| crystal | case | method | remark | E_CBM - E(0/2-) [eV] | E(0/2-) - E_VBM [eV] |
|---|---|---|---|---|---|
| interstitial O in amorphous InGaZnO4 of low density (5.53 g/cm³) | at a site where it rests at charge 0 as a peroxide ion, with O bonded to Zn at 2.00 Å, In at 2.16 Å, and O bonded to Zn at 2.06 Å, Zn at 2.11 Å, In at 2.28 Å | DD-PBE0 | a learned potential made the glass; not checked against measurements, and a related check on crystals missed; one site in one model; includes a lasting rearrangement of the glass | 1.37 | 2.31 |